Computed values

1. a-InGaZnO₄ at a low density of 4.75 g/cm³, O atom (bonded to 1 In and 2 Ga; 2.82 Å from the defect) at an O vacancy holding one H (charge -1; as H on metal; the missing O was bonded to 1 In, 2 Ga and 1 Zn; nearest metals Ga at 1.9 Å, Ga at 2.2 Å, In at 2.3 Å, Ga at 2.9 Å and Zn at 3.0 Å): r2SCAN meta-GGA (remark: such values missed their lab check; a learned potential made the glass; metals trap two of the electrons, and in HSE06 such forms are almost never as stable as charge +1) C_Q(¹⁷O) 5.58 MHz, quadrupolar asymmetry 0.29